First-principles data

Within PBE+D3, AlGa2PAs2 in P1 (remark: doubtful: it includes the strain energy of another functional's geometry) is found to have a Ga3PAs2–Al3PAs2 mixing energy (P3m1 endmembers as reference) of 2.509 meV/atom.